According to r2SCAN, the (310) facet of Lu3Os4Si13 (Pm-3n, No. 223) has a surface energy of 1.6 J/m2. According to r2SCAN, the (20-3) facet of Fe13Ge2 (C2/m, No. 12) has a surface energy of 2.3 J/m2. According to r2SCAN, the (010) surface of CaMnSi2O6 (C2/c) has a surface energy of 0.9 J/m2. According to r2SCAN, the (110) facet of Cs2P3 (Fmmm, No. 69) has a surface energy of 0.2 J/m2. At the r2SCAN level, the (061) facet of Sc2Ni2Sn (Cmmm, No. 65) (spin-paired calculation) shows a surface energy of 1.4 J/m2. At the r2SCAN level, the (111) facet of Ag2CdSiTeS3 (Cm, No. 8) shows a surface energy of 0.3 J/m2. At the r²SCAN+rVV10 level, the (110) facet of Rb2S3 (rubidium trisulfide) (Cmc21, No. 36) shows a surface energy of 0.3 J/m2. At the r2SCAN level, the (11-21) facet of MnCo5 (P-62m, No. 189) shows a surface energy of 2.0 J/m2.